First-principles data

mTASK gives ZrSrTeO6 (P312) an effective mass of electrons of 0.84 m₀.
DFT-r2SCAN gives KRbCd2Sb2Cl12 (C2) (remark: doubtful) an effective mass of electrons of 1.21 m₀.
vdW-DF3-opt2 predicts that BaCa3O12 (C2) has an effective mass of electrons of 2.63 m₀.
DFT-PBEsol gives HfCs2F6 (Fm-3m) an effective mass of electrons of 0.49 m₀.
WC gives LiIBr2 (P63/mmc) an effective mass of electrons of 0.34 m₀.
M06-SX gives Se2S (C2) (remark: doubtful) an effective mass of electrons of 0.68 m₀.
DFT-r2SCAN predicts that Zn5CdSSe5 (P3m1) (-2.4% uniaxial strain along [11-20], other dimensions held) has an effective mass of electrons of 0.14 m₀.
GLLB-SC predicts that Zn3BeSSe3 (Cm) has an effective mass of electrons of 0.18 m₀.
DFT-PBEsol predicts that Zn2Pb2S3Te (Amm2) (on the lattice of Pb2Cd2S3Te) has an effective mass of electrons of 0.61 m₀.
r²SCAN+D3(BJ) predicts that C2H8N2 (P21/c) (at 2 GPa) has an effective mass of electrons of 0.59 m₀.
DFT-r2SCAN predicts that AlGaInN3 (I4mm) has an effective mass of electrons of 0.50 m₀.
HLE17 gives orthorhombic TaLaO4 (+2.25% shear strain between [001] and [100]) an effective mass of electrons of 5.68 m₀.
r²SCAN+rVV10 predicts that C8H8N2S2 (C2/c) (at 3 GPa) has an effective mass of electrons of 1.24 m₀.
DFT-PBEsol predicts that AlGa3BN5 (R3m) has an effective mass of electrons of 0.25 m₀.
DFT (LDA) gives ZrLi4S4 (I-42m) an effective mass of electrons of 0.67 m₀.
vdW-DF-cx gives gamma-MgH2 (Pbcn) (+0.8% uniaxial strain along [010]) an effective mass of electrons of 0.51 m₀.
DFT-PBEsol gives MgTlSbBr6 (P312) (at 0.5 GPa) an effective mass of electrons of 0.98 m₀.
rVV10 gives C7H5P (Pc) (+1% uniaxial strain along [010]) an effective mass of electrons of 2.10 m₀.
DFT (LDA) gives CSe2 (P42/mnm) (at 4.5 GPa) an effective mass of electrons of 0.48 m₀.
DFT-r2SCAN predicts that ZnBa3As2O (P4/mmm) (at 1 GPa) has an effective mass of electrons of 0.47 m₀.
DFT-PBEsol predicts that AgCa2LiCl6 (R3) (at 0.5 GPa) has an effective mass of electrons of 0.48 m₀.
DFT-r2SCAN predicts that WNb2HfO10 (P4) (at 10 GPa) (remark: doubtful) has an effective mass of electrons of 2.13 m₀.
DFT-PBEsol predicts that Ta2Na2Se3S (P3m1) (-1% biaxial strain in the (0001) plane) has an effective mass of electrons of 0.44 m₀.
rSCAN gives Bi2Sb2STe5 (R3m) an effective mass of electrons of 0.27 m₀.